compound & space group & theory & result \\
\hline
Hf2Co4Ga3 & C2/m & r2SCAN meta-GGA & net magnetization 0.0 μB/atom \\
Ni$_8$Al$_2$Si & C2/m & r2SCAN meta-GGA & volume per atom 11 Å3/atom \\
AgScTe$_2$ & P2/m & r2SCAN + SOC & spin splitting ΔE$_{VB}$ 0.00 meV; coefficient α of the SOC-induced valence-band spin splitting 0.00 eV Å; SOC-induced conduction-band spin splitting 0.00 meV; conduction-band spin-splitting coefficient α 0.00 eV Å \\
ScCo$_4$Si$_2$ & P4$_2$/mnm & r2SCAN meta-GGA & on-site magnetic moment m_Co 1.52 Bohr magnetons \\
Cs$_3$Ca(AsO$_4$)$_2$ & C2/m & r2SCAN meta-GGA & E_above_hull 56 meV per atom; cohesive energy of the solid 4.25 eV per atom; crystallographic density D$_x$ 4.50 g/cm³ \\
Mg$_3$Cu$_2$Ga & Fd$\bar{3}$m & r2SCAN meta-GGA & Cu 3d electron count per atom (filled states) 9.8; E$_F$-referenced center of mass of the occupied Cu 3d partial DOS -3.59 eV; Ga 4s electron count per atom (filled states) 1.5; E$_F$-referenced center of mass of the occupied Ga 4s partial DOS -6.95 eV; Ga 4p electron count per atom (filled states) 3.4; E$_F$-referenced center of mass of the occupied Ga 4p partial DOS -3.43 eV \\
Pd$_2$GaAl & P2$_1$ & r2SCAN meta-GGA & imaginary part of the interband dielectric function at 3 eV 13; imaginary part of the interband dielectric function at 5 eV 6.7 \\
Nb$_3$PoCl$_7$ & P6$_3$mc & r2SCAN+rVV10 & V$_{zz}$ at the Nb nucleus -7.87 ×10²¹ V/m²; (V$_{xx}$ − V$_{yy}$)/V$_{zz}$ at the Nb site 0.20; magnitude of the Nb quadrupole coupling constant 60.9 MHz; highest NQR transition frequency for Nb 10.1 MHz; V$_{zz}$ at the Po nucleus 8.90 ×10²¹ V/m²; (V$_{xx}$ − V$_{yy}$)/V$_{zz}$ at the Po site 0.00 \\